At the HSE06 level, Ga substituting for Se (site 2 of 2) in BaSc2Se4O12 (P-1) (1 in 8) shows a computed widest gap near the Fermi level of 4.552 eV, a computed gap between filled and empty levels of 1.177 eV, a net spin moment of the cell of 1 μB and a largest spin moment on one atom of 0.222 μB.

According to HISS, a substitutional chromium impurity at the molybdenum site (Cr<sub>Mo</sub>) in MoO<sub>3</sub>-II (P2<sub>1</sub>/m) (1 of 8 replaced) has a computed widest gap near the Fermi level of 3.543 eV and a computed gap between filled and empty levels of 3.543 eV. In the lab, undoped MoO3 (Pnma) shows a band gap of 2.9 eV (direct).

At the rVV10 level, Sn<sub>3</sub>TiSAsSe<sub>6</sub> (Cm) (dopants on nearby sites) (remark: doubtful: the reference from which the result counts may be unsound) shows an interaction energy of the pair (negative for attraction) of -0.624 eV.

At the r2SCAN level, a neutral titanium vacancy (V<sub>Ti</sub>) (6-fold site) in Ti<sub>3</sub>Nb<sub>2</sub>Al<sub>2</sub>C<sub>3</sub> (titanium niobium aluminum carbide) (R-3m) (40-atom host supercell) shows a mean outward shift of the defect site's first shell of neighbours of 0.076 Å and a largest shift of a host atom of 0.077 Å.

At the r2SCAN+rVV10 level, ScTiIrNi intermetallic (F-43m) shows a computed band gap of 0.00 eV.

According to HSE06, the (100) face of ordered Cd<sub>0.6</sub>Zn<sub>0.4</sub>Se<sub>0.2</sub>Te<sub>0.8</sub> (I-4m2) (6.6 Å thin film) has an ionization potential of 5.66 eV.

At the LDA level, the (100) surface of Pd5Ni2 (I4/mmm) (5.4 Å film) (remark: doubtful: it includes the strain energy of another functional's geometry) shows a surface energy of 2.46 J/m².

At the LDA level, neutral germanium on the sulfur site (Ge<sub>S</sub>) (site 1 of 3) in ordered GeS<sub>0.375</sub>Te<sub>0.625</sub> (Pm) (32 atoms per supercell, pure elements as reference) (remark: doubtful: it includes the strain energy of another functional's geometry) shows a defect formation energy of 1.66 eV.

According to PBEsol, the (10-10) face of Cu<sub>3</sub>Sn<sub>2</sub>Bi intermetallic (P6<sub>3</sub>/mmc) (10.9 Å thin film) has a surface energy of 0.74 J/m².

At the r2SCAN level, a film with its surfaces parallel to the (010) planes of TaWMo<sub>2</sub> intermetallic (approximately 9 Å thick, indexed in the ordered unit cell, with Nb on the outermost Mo sites) shows a density of states within about 0.2 eV of the Fermi level of 0.685 states/eV per atom.

According to r2SCAN, Ca<sub>2</sub>Zn<sub>3</sub>Al intermetallic (P6<sub>3</sub>/mmc) has a density of states within about 0.4 eV of the Fermi level of 0.371 states/eV per atom.

According to PBEsol, the (11-20) face of KLiMnCl<sub>6</sub> (potassium lithium manganese chloride) (P312) (9.3 Å thin film) has an ionization potential of 6.92 eV.

According to MACE-MPA-0+D3(BJ) (machine-learned potential), Te<sub>4</sub>O<sub>9</sub> (R-3) has an energy of formation of -1.23 eV per atom.

According to optB88-vdW, a substitutional chlorine impurity at the selenium site (Cl<sub>Se</sub>) (site 2 of 7) in ordered HfSe<sub>1.75</sub>Te<sub>0.25</sub> (P3m1) (Cl doping level: 4.76%) has a density of states within about 0.4 eV of the Fermi level of 0.225 states/eV per atom.

At the LDA+U level, CdAgCuSiS<sub>2</sub>Te<sub>2</sub> (C2) (remark: doubtful: it includes the strain energy of another functional's geometry) shows an energy of mixing from Cu2CdSiS2Te2 and Ag2CdSiS2Te2 in the Fmm2 structure of -2.624 meV/atom.

At the r2SCAN level, Mo substituting for Fe in Nb2V3Fe (R-3m) (1 in 4) shows a density of states within about 0.4 eV of the Fermi level of 0.807 states/eV per atom.